We ran DFT-r2SCAN on K2TiMoO6 (space group P4/mmm) (in the K2ZrMoO6 lattice) and found that its density of states within about 0.2 eV of the Fermi energy is 0.095 states/eV per atom. We ran DFT-PBEsol on CoAgCu (space group P3m1, no. 156) and found that its E<sub>f</sub> is 0.29 eV/atom. We ran Stillinger-Weber (force field) on ordered Cd<sub>0.5</sub>Hg<sub>0.5</sub>Te (space group P3m1, no. 156) (+2% biaxial strain in the (0001) plane, other dimensions held) and found that its strain energy is 8.100 meV per atom and its mean biaxial stress (tension positive) is 1.859 GPa. When Cr<sub>2</sub>MnP<sub>3</sub> (space group Pm, no. 6) is calculated with DFT-PBE, the largest local magnetic moment (spin contribution) is 1.710 Bohr magnetons. When SnHgZnTe<sub>3</sub> (space group Cm, no. 8) is calculated with HSE06@PBE, the calculated band gap E<sub>g</sub> is 1.15 eV. When ordered Zn<sub>0.5</sub>Hg<sub>0.5</sub>Te (space group P3m1, no. 156) is calculated with PET-MAD-S 1.6 (machine-learned potential), the E<sub>f</sub> is -0.38 eV/atom. When CoAu (space group R-3m, no. 166) is calculated with DFT-PBEsol, the mean atomic volume is 14.0 Å³/atom. When VNF (space group Cmmm, no. 65) is calculated with optB88-vdW (remark: not the ground state), the magnetization M is 0.21 Bohr magnetons per atom. We ran DFT-PBE on a sheet of WMoTe4 and found that its average two-dimensional elastic modulus E<sub>2D</sub> is 82.96 N/m. When GaSc<sub>5</sub>N<sub>6</sub> (space group P-6m2, no. 187) (+3% uniaxial strain along [0001]) is calculated with DFT-r2SCAN, the directionally averaged hole effective mass (harmonic mean) is 0.308 m_0, the strain energy is 8.718 meV per atom and the uniaxial stress (+ tensile, − compressive) is 7.150 GPa. When In<sub>5</sub>GaN<sub>6</sub> (space group P3m1, no. 156) (+1% uniaxial strain along [0001]) is calculated with GFN1-xTB (tight binding), the mean atomic volume is 16.6 Å³/atom. When orthorhombic La<sub>2</sub>TiO<sub>5</sub> (+1% biaxial strain in the (001) plane) is calculated with PET-MAD-S 1.6 (machine-learned potential), the strain energy is 1.502 meV per atom and the mean biaxial stress (tension positive) is 1.528 GPa.